crystal, space group, case, method, remark, result
tetragonal Ta3In (110), P4/mmm, 12.1 Å film, DFT (r2SCAN), -, D(E) averaged from about 0.2 eV below to about 0.2 eV above EF 0.661 states/eV per atom
monoclinic Ga4P2AsSb, Pm, -, DFT (r2SCAN), -, cell length a 6.953 Å; unit cell dimension b 4.012 Å; unit cell dimension c 6.964 Å
scheelite-type lutetium vanadate, I4_1/a, "Ti incorporated on the Lu sublattice (Ti_Lu), 1 in 4", hybrid DFT (HSE06), -, calculated energy separation between the highest filled and lowest empty states 2.261 eV; total spin magnetic moment of the cell 1 μ_B; maximum site-projected spin moment 0.772 μ_B
tetragonal TiNiGe2 (100), P4/nmm, 5.5 Å film, HSE03, doubtful: it includes the strain energy of another functional's geometry, surface formation energy 1.81 J m⁻²
BaSrGe3, Cmcm, "(001) surface, 8.4 Å film", rev-vdW-DF2, doubtful: it includes the strain energy of another functional's geometry, surface formation energy 0.61 J m⁻²
trigonal LaPt2PdSi2 (10-10), P-3m1, 10.9 Å film, DFT (r2SCAN), -, surface formation energy 1.67 J m⁻²
tetragonal SrMg4Pd2, P4_2/mnm, "neutral Mg-on-Pd antisite defect (Mg_Pd), 28-atom cell", DFT (r2SCAN), -, D(E) averaged from about 0.4 eV below to about 0.4 eV above EF 0.405 states/eV per atom
tetragonal Hf3Se2, I4/mmm, "isolated sheet, 1 layer", optB88-vdW, -, formation enthalpy -0.89 eV per atom
Sr5Si4, C2/m, "(010) surface, 7.2 Å film", hybrid DFT (HSE06), -, work function 3.19 eV
monoclinic In3Se4 (110), C2/m, 7.6 Å film, SCAN+rVV10, -, D(E) averaged from about 0.2 eV below to about 0.2 eV above EF 0.300 states/eV per atom
orthorhombic Mg2ZnSn5O8, Pmm2, -, r²SCAN+rVV10, -, harmonic mean of the directional hole effective masses 1.827 m0; mixing enthalpy with respect to P4mm Mg3Sn5O8 and P4mm Zn3Sn5O8 1.333 meV/atom
Sc4Zr, C2/m, "Hf substituting for Sc, 1 in 24", DFT (r2SCAN), -, cell length a 10.28 Å; unit cell dimension b 4.581 Å; unit cell dimension c 7.282 Å; average distance from the dopant site to its 12 nearest neighbors 3.212 Å; atomic volume change ΔΩ/Ω0 -0.406 %
orthorhombic BaCu2Si (100), Pmmn, 12.5 Å film, hybrid DFT (HSE06), -, calculated energy band gap 0.00 eV
trigonal PbRuTeO6, P312, -, DFT (PBEsol), -, cell length a 5.263 Å; unit cell dimension c 5.306 Å
orthorhombic Zr4Ru3Rh, Amm2, -, DFT (r2SCAN), -, calculated energy band gap 0.00 eV
monoclinic InAl3AsSb3 (010), Cm, 10.8 Å film, DFT (r2SCAN), -, electron affinity χ 4.19 eV
tetragonal Ti3Nb2Ru5 (110), P4/mmm, 4.3 Å film, DFT (r2SCAN), -, calculated energy band gap 0.00 eV
rhombohedral CoPt2Cu (11-20), R3m, 6.7 Å film, PBEsol+DMFT, -, largest screened d-shell local moment in the paramagnetic phase 1.720 μ_B; largest equal-time local magnetic moment of any d shell 1.921 μ_B; quasiparticle mass enhancement factor m*/mb 4.008
monoclinic HgZn2S3, P2_1, "Li incorporated on the Hg sublattice (Li_Hg), 1 in 4", hybrid DFT (HSE06), doubtful: it includes the strain energy of another functional's geometry, energy of substitution -0.68 eV
Sr2YSbO6, R-3, -, DFT (r2SCAN), -, electron band mass 0.43 m0
hexagonal LaGa3, P6_3/mmc, "neutral La-on-Ga antisite defect (La_Ga), 24-atom cell", hybrid DFT (HSE06), -, D(E) averaged from about 0.4 eV below to about 0.4 eV above EF 0.318 states/eV per atom
orthorhombic Y2Ir3PdGa4, C222, "Co incorporated on the Ir sublattice (Co_Ir) (4-fold site), 1 in 9", hybrid DFT (HSE06), -, D(E) averaged from about 0.4 eV below to about 0.4 eV above EF 0.425 states/eV per atom
ScCo2ZnGe2, P-3m1, -, DFT (r2SCAN), -, D(E) averaged from about 0.4 eV below to about 0.4 eV above EF 0.619 states/eV per atom
SrLaPd2As2, P-3m1, "(11-20) surface, 4.3 Å film", mTASK, -, work function 3.15 eV
orthorhombic Pd2In, Pnma, -, optPBE-vdW, -, D(E) averaged from about 0.4 eV below to about 0.4 eV above EF 0.385 states/eV per atom
tetragonal TiTa3Co8, P-4m2, "neutral Ti-on-Ta antisite defect (Ti_Ta) (next to 12 Co and 4 Ta), 24-atom cell, from the pure elements", DFT (r2SCAN), -, formation energy E_f -0.23 eV
tetragonal Mg2ZnO3, P4_2/mmc, "Hg incorporated on the Zn sublattice (Hg_Zn), 1 in 8", PET-OMat-S (machine-learned potential), -, energy of substitution 2.74 eV
monoclinic HfSn2S4Se2, C2/m, "isolated sheet, 3 layers", rVV10, -, calculated energy band gap 0.37 eV
tetragonal Al2AsBi (110), I-42d, 6.4 Å film, DFT-LDA, -, surface formation energy 0.75 J m⁻²
rhombohedral Co2ZnSn4 (10-11), R-3m, 7.2 Å film, r²SCAN+rVV10, -, work function 4.55 eV
pseudobrookite Sc2TiO5, -, -, rigid-ion Morse (force field), -, lowest Γ-point phonon frequency excluding acoustic modes (imaginary reported as negative) 105.7 cm^-1
monoclinic Ba2CoSi2O7, C2/c, "neutral Ba-site vacancy (V_Ba), 24-atom cell", rev-vdW-DF2, -, total spin magnetic moment of the cell 7.999 μ_B; maximum site-projected spin moment 2.883 μ_B